Calculated properties

PBEsol ΔSCF on r²SCAN+rVV10 geometries predicts that a surface O atom (bonded to Zn, and to C of the adsorbate; accepting an H bond from O; 0.6 Å above the adsorbate-free surface's top heavy atom) beside intact adsorbed acetylacetone (enol) on hydroxylated (0001) surface of wurtzite ZnO with 5.6 bridging OH groups per nm² (coverage 0.92 × 10¹⁴ cm⁻²) (remark: the slab has an unscreened polarization field; the slab's own field lowers the top's lines by roughly 0.2 eV against the substrate's; at best metastable, as a reacted form is lower; a bond of the surface opens) has an O 1s core ionization energy (relative to the vacuum level of the surface with no adsorbate, calibrated using one experimental peak) of 534.29 eV and a ΔBE(O 1s) vs. the substrate peak of 0.77 eV. PBEsol ΔSCF on r²SCAN+rVV10 geometries predicts that an O atom (in C3H8AlO2; bonded to H and Al) of the adsorbed product of the step O-AlMe(OiPr)* + H2O → O-Al(OH)(OiPr)* + CH4 (earlier: AlMe2(OiPr) monomer binds at O-H and loses Me as CH4) on OH-terminated m-HfO₂(1̄11) (terminal OH: 2.3 nm⁻², bridging OH: 2.3 nm⁻²) (coverage 0.76 × 10¹⁴ cm⁻²) (remark: its lab check passed, but had no case like this; the product may have lower forms) has an O 1s core ionization energy (relative to the vacuum level of the surface with no adsorbate, calibrated using one experimental peak) of 536.96 eV and a ΔBE(O 1s) vs. the substrate peak of 1.62 eV. HSE06 ΔSCF on r²SCAN+rVV10 geometries gives an O atom (bonded to 2 Si of the surface) of adsorbed atomic O on bare Si0.5Ge0.5(100), with buckled dimers (p(2×2)) (coverage 0.82 per nm²) (remark: one random arrangement of the alloy; a bond of the surface opens) an O 1s core ionization energy (relative to the vacuum level of the surface with no adsorbate, calibrated using one experimental peak) of 536.00 eV. HSE06 ΔSCF on r²SCAN+rVV10 geometries gives an O atom (in ClHO2V; bonded to V) of the adsorbed product of the step O-VOCl2* + H2O → O-VOCl(OH)* + HCl (earlier: VOCl3 binds at O-H and loses Cl as HCl) on α-cristobalite SiO₂(101) slab with single (Q3) silanols at a coverage of 4.9 nm⁻² (coverage 0.61 × 10¹⁴ cm⁻²) (remark: its lab check passed, but had no case like this; the product may have lower forms) an O 1s core ionization energy (relative to the vacuum level of the surface with no adsorbate, calibrated using one experimental peak) of 537.33 eV and a ΔBE(O 1s) vs. the substrate peak of -0.62 eV. HSE06 ΔSCF on r²SCAN+rVV10 geometries predicts that a surface O atom (bonded to H and Ga, and to Ti of the adsorbate; 0.3 Å below the adsorbate-free surface's top heavy atom) beside the adsorbed product of the step O-H* + Ti(NMe2)4 → O-Ti(NMe2)3* + HNMe2 on hydroxylated (010) face of beta-Ga₂O₃ bearing 5.8 terminal and 5.8 bridging OH groups per square nanometer (coverage 0.73 × 10¹⁴ cm⁻²) (remark: its lab check passed, but had no case like this; the product may have lower forms) has an O 1s core ionization energy (relative to the vacuum level of the surface with no adsorbate, calibrated using one experimental peak) of 537.19 eV and a ΔBE(O 1s) vs. the substrate peak of 1.44 eV. PBEsol ΔSCF on r²SCAN+rVV10 geometries gives an O atom (in C6H17N2OZr; bonded to H and Zr, and to La of the surface; accepting an H bond from O) of the adsorbed product of the step O-Zr(NEtMe)3* + H2O → O-Zr(NEtMe)2(OH)* + HNEtMe (earlier: Zr(NEtMe)4 binds at O-H and loses NEtMe as HNEtMe) on hydroxylated hexagonal La₂O₃(0001) (10.0 OH/nm²) (coverage 0.83 × 10¹⁴ cm⁻²) (remark: its lab check passed, but had no case like this; one of several forms of this termination; the surface is metastable, as it has a lower form; the product may have lower forms; a little less sure, as it converged slowly) an O 1s core ionization energy (relative to the vacuum level of the surface with no adsorbate, calibrated using one experimental peak) of 535.05 eV. HSE06 ΔSCF on r²SCAN+rVV10 geometries predicts that a surface O atom (bonded to O and 2 Ti; 1.3 Å below the adsorbate-free surface's top heavy atom) beside reacted F2 (split into 2 × F (on Ti)) on OH-terminated anatase TiO₂(001) (4.7 terminal OH nm⁻²) (coverage 0.78 × 10¹⁴ cm⁻²) (remark: its lab check passed, but had no case like this; the real surface's full reconstruction is left out; other products may be lower; less sure, as electrons probably drifted into a level that the hole pulls down) has an O 1s core ionization energy (relative to the vacuum level of the surface with no adsorbate, calibrated using one experimental peak) of 538.64 eV and a ΔBE(O 1s) vs. the substrate peak of 2.88 eV. HSE06 ΔSCF on r²SCAN+rVV10 geometries gives a surface O atom (bonded to Sn, and to W of the adsorbate; 0.1 Å above the adsorbate-free surface's top heavy atom) beside the adsorbed product of the step O-H* + WF6 → O-WF5* + HF on hydroxylated rutile SnO₂(110) (OH_t 4.7 nm⁻², OH_br 4.7 nm⁻²) (coverage 0.78 × 10¹⁴ cm⁻²) (remark: its lab check passed, but had no case like this; the product may have lower forms) an O 1s core ionization energy (relative to the vacuum level of the surface with no adsorbate, calibrated using one experimental peak) of 537.01 eV and a ΔBE(O 1s) vs. the substrate peak of 0.98 eV. LAK ΔSCF on r²SCAN geometries gives an O atom (bonded to 1 Hf at 2.09 Å and 3 Ti at 2.12 to 2.19 Å; 1.3 Å outside the electrode's outer plane) in a stack of TiN(111)/a-HfO₂/TiN(111) MIM structure with 5.2 added oxygen atoms per nm² (remark: atoms' shifts narrowly missed their lab check; one small model of the interface; the stack has a lower, rebuilt form; the oxide's binding energies are probably too high) an O 1s BE (vs. EF, calibrated to one measured line) of 531.35 eV. r²SCAN ΔSCF on r²SCAN+rVV10 geometries gives an O atom (bonded to H and S; donating an H bond to O) of intact adsorbed MeSO3H on hydroxylated (1̄11) face of monoclinic-phase ZrO₂ bearing 4.5 bridging OH groups per square nanometer (coverage 0.75 × 10¹⁴ cm⁻²) (remark: its lab check passed, but had no case like this; at best metastable, as a reacted form is lower; a bond of the surface opens) an O 1s core ionization energy (relative to the vacuum level of the surface with no adsorbate, calibrated using one experimental peak) of 537.85 eV, a ΔBE(O 1s) vs. the substrate peak of 3.19 eV, an O 1s XPS shift due to initial-state effects, measured from the substrate's own peak of 1.64 eV and a relaxation contribution to the O 1s chemical shift with respect to the substrate peak of 1.55 eV. PBEsol ΔSCF on r²SCAN+rVV10 geometries gives a surface O atom (bonded to 2 Ta; 1.9 Å below the adsorbate-free surface's top heavy atom) beside the adsorbed product of the step O-H* + O-Ti(NMe2)3* → (O)2Ti(NMe2)2* + HNMe2 (earlier: Ti(NMe2)4 binds at O-H and loses NMe2 as HNMe2) on amorphous Ta2O5 with 4.7 OH per nm² (coverage 0.79 per nm²) (remark: its lab check passed, but had no case like this; one small patch, and a learned potential made the glass; the surface is metastable, as it has a lower form; the product may have lower forms) an O 1s core ionization energy (relative to the vacuum level of the surface with no adsorbate, calibrated using one experimental peak) of 535.04 eV and a ΔBE(O 1s) vs. the substrate peak of -0.30 eV. r²SCAN ΔSCF on r²SCAN+rVV10 geometries predicts that a surface O atom (bonded to H and In; accepting an H bond from O, donating an H bond to O; level with the adsorbate-free surface's top heavy atom) beside the adsorbed product of the step O-Si(OEt)3* + H2O → O-Si(OH)(OEt)2* + EtOH (earlier: Si(OEt)4 binds at O-H and loses OEt as EtOH) on amorphous InGaZnO4 with 6.9 OH per nm² (coverage 0.86 per nm²) (remark: its lab check passed, but had no case like this; one small patch, and a learned potential made the glass; the surface is metastable, as it has a lower form; the product may have lower forms) has an O 1s core ionization energy (relative to the vacuum level of the surface with no adsorbate, calibrated using one experimental peak) of 535.40 eV, a ΔBE(O 1s) vs. the substrate peak of 0.86 eV, an O 1s XPS shift due to initial-state effects, measured from the substrate's own peak of -0.29 eV and a relaxation contribution to the O 1s chemical shift with respect to the substrate peak of 1.15 eV. r²SCAN ΔSCF on r²SCAN+rVV10 geometries predicts that a surface O atom (bonded to H and 2 Al, and to Sn of the adsorbate; donating 2 H bonds to O; level with the adsorbate-free surface's top heavy atom) beside intact adsorbed SnCl2 on hydroxylated (0001) surface of α-Al₂O₃ with a bridging OH density of 15.3 nm⁻² (coverage 0.73 × 10¹⁴ cm⁻²) (remark: its lab check passed, but had no case like this) has an O 1s core ionization energy (relative to the vacuum level of the surface with no adsorbate, calibrated using one experimental peak) of 536.13 eV, a ΔBE(O 1s) vs. the substrate peak of 1.89 eV, an O 1s XPS shift due to initial-state effects, measured from the substrate's own peak of 1.65 eV and a relaxation contribution to the O 1s chemical shift with respect to the substrate peak of 0.24 eV. RPBE ΔSCF on r²SCAN+rVV10 geometries gives an O atom (in a molecule with no bond to the surface; bonded to C and Si) of intact adsorbed SiMe3(OMe) on Ru(0001), with a quarter layer of O in hcp hollows (2×2) (coverage 0.99 per nm²) (remark: its lab check passed, but had no case like this) an O 1s binding energy (referenced to the Fermi level, calibrated to one measured line) of 531.94 eV. PBEsol ΔSCF on r²SCAN+rVV10 geometries predicts that an O atom (in O2Ru; bonded to Ru, and to Si of the surface) of reacted RuO4 (split into O2Ru (on Si) and 2 × O (on Si)) on (2×1)-reconstructed Si(100) surface with each dimer atom capped by one F (coverage 0.85 × 10¹⁴ cm⁻²) (remark: its lab check passed, but had no case like this; other products may be lower; less sure, as electrons probably drifted into a level that the hole pulls down) has an O 1s core ionization energy (relative to the vacuum level of the surface with no adsorbate, calibrated using one experimental peak) of 537.08 eV. r²SCAN ΔSCF on r²SCAN+rVV10 geometries gives an O atom (in CHO2; bonded to C, and to 2 Y of the surface) of reacted HCOOH (split into CHO2 (on Y) and H (on O)) on fluorinated bixbyite Y₂O₃(111) at a bridging F coverage of 3.1 nm⁻² (coverage 0.52 × 10¹⁴ cm⁻²) (remark: its lab check passed, but had no case like this; other products may be lower) an O 1s core ionization energy (relative to the vacuum level of the surface with no adsorbate, calibrated using one experimental peak) of 536.91 eV, a ΔBE(O 1s) vs. the substrate peak of 2.94 eV, an O 1s XPS shift due to initial-state effects, measured from the substrate's own peak of 1.71 eV and a relaxation contribution to the O 1s chemical shift with respect to the substrate peak of 1.23 eV.